Computed values

With G0W0@ωB97X-D3(BJ)//ωB97X-D3(BJ), we obtain for gaseous AlF3(OMe2) (name: (dimethyl ether)trifluoroaluminium) (remark: not checked against measurements) a binding energy of occupied level 8 (counted from the highest, with levels of like energy grouped) of 15.6 eV, a binding energy of occupied level 9 (counted from the highest, with levels of like energy grouped) of 16.0 eV, a binding energy of occupied level 10 (counted from the highest, with levels of like energy grouped) of 16.7 eV, a binding energy of occupied level 11 (counted from the highest, with levels of like energy grouped) of 18.2 eV, a binding energy of occupied level 12 (counted from the highest, with levels of like energy grouped) of 18.3 eV and a binding energy of occupied level 13 (counted from the highest, with levels of like energy grouped) of 19.0 eV.